Computed values

cesium indium zirconium oxide (CsInZr$_2$O$_6$) [C2/m]; HSE06; calculated VBM–CBM gap 5.59 eV
lanthanum yttrium gallium oxide (La$_2$YGaO$_6$) [Cmc2$_1$]; r2SCAN; calculated min. direct gap 4.34 eV
BeB$_2$S$_4$ [I$\bar{4}$]; HSE06; calculated VBM–CBM gap 3.30 eV
Th$_{21}$As$_4$O$_{36}$ [P$\bar{6}$]; r2SCAN; net spin moment 0.00 μ_B/atom